a-SiO<sub>2</sub> with an OH site density of 4.1 sites/nm², bis(cyclopentadienyl)dimethylhafnium adsorbed on a full inhibitor layer of trimethoxy(propyl)silane (bound by Si(nPr)(OMe)3 + H* → SiC5H13O2* + CH4O; 2.8 per nm²), less one molecule per cell,, simulation cell cross-section 1.45 nm²
functional: optB88-vdW//r2SCAN+rVV10
remark: not checked against measurements; one patch of a glass that a learned potential made; the slab has a lower form
E<sub>ads</sub> of the molecule (negative = bound): -1.07 eV

C at the Σ7 (321)[-111] symmetric tilt grain boundary in bcc Mo, one solute atom per 0.93 nm²
functional: DFT (PBEsol)
remark: only its sign in r2SCAN was checked against measurements
Rice-Wang ΔW<sub>sep</sub> per solute, most favorable free-surface site on either side of the fracture (< 0 embrittling): 0.37 eV

bare (-111)-oriented monoclinic ZrO<sub>2</sub> surface, ordered monolayer of the carboxylic acid C7H6O2 (R-COOH → RCOO* + H*, R = phenyl, H* on a surface anion), grafting density 4.51 molecules/nm², 2 per simulation cell
functional: rev-vdW-DF2
remark: this kind of calculation missed its lab check; such changes were mostly too negative
WF shift vs. uncoated substrate (flat-band vacuum-level step): -1.84 eV

amorphous indium gallium zinc oxide with an atomic ratio of In:Ga:Zn = 2:2:1, O atom (bonded to 1 In and 2 Ga at 1.86 to 2.09 Å), quenched sample no. 3, free of defects
functional: r2SCAN with semicore states
remark: such values missed their lab check; a learned potential made the glass
electric quadrupole coupling constant C_Q of the O-17 nucleus: 2.91 MHz

theta-Al2O3 (C2/m), vacancy of Al next to a vacancy of O, charge 0, spin 1/2, on the Al site with 4 O at a mean 1.77 Å and the O site with 3 Al at a mean 1.83 Å, about Cs symmetry, nucleus: Al with 6 O at 1.88 to 1.96 Å, part of the defect, 3.6 Å from the atom with the most spin
functional: HSE06 hybrid DFT
remark: the isotropic part lacks core polarization
²⁷Al Fermi contact coupling A<sub>iso</sub>: -0.56 MHz
axial hyperfine coupling constant b of ²⁷Al with A∥ = a + 2b: 0.42 MHz

Ge(100)(2×1) with two F atoms per dimer (one on each Ge), etch step (*Ge)2(*GeF)GeF + HF(g) → (*Ge)2GeF2 + *GeHF (HF breaking the Ge-Ge dimer bond), supercell cross-section 1.28 nm²
functional: transition-state theory on HSE06-D3(BJ)//r2SCAN+rVV10
remark: r2SCAN+rVV10 missed its lab check on barriers
log10 of the reaction rate per free site in s⁻¹ from the gas phase at 1 Torr and 25 °C: -12.9
log10 of the reaction rate per free site in s⁻¹ from the gas phase at 1 Torr and 250 °C: -5.9
log10 of the reaction rate per free site in s⁻¹ from the gas phase at 1 Torr and 600 °C: -2.2
base-10 logarithm of the first-order rate constant in s⁻¹ for reaction of the adsorbed reactant at 25 °C: -8.3
base-10 logarithm of the first-order rate constant in s⁻¹ for reaction of the adsorbed reactant at 250 °C: 0.9
base-10 logarithm of the first-order rate constant in s⁻¹ for reaction of the adsorbed reactant at 600 °C: 5.7

bare, unpassivated amorphous InGaZnO<sub>4</sub>, Cl atom (bonded to Ga of the surface) of reacted SiHCl3 (split into Cl2HSi (on O and Zn) and Cl (on Ga)), coverage = 0.86/nm2
functional: HSE06 ΔSCF on r2SCAN+rVV10 geometries
remark: its lab check passed, but had no case like this; one small patch, and a learned potential made the glass; other products may be lower
BE(Cl 2p3/2) relative to E<sub>vac</sub> of the surface prior to adsorption (single-line experimental calibration): 204.77 eV

zinc-blende aluminum arsenide, P on the Al site (P<sub>Al</sub>), charge state 0, defect concentration 1×10²⁰ cm⁻³, T = 300 K, within the RTA
functional: PBEsol (partly with r2SCAN force constants) + T-matrix and Boltzmann transport
remark: the same calculation in r2SCAN missed its lab check; from a small supercell, whose images affect the defect strongly; the force constants are rough
50% accumulation frequency of the lattice thermal conductivity: 2.4 THz
phonon mean free path at 50% cumulative thermal conductivity: 100 nm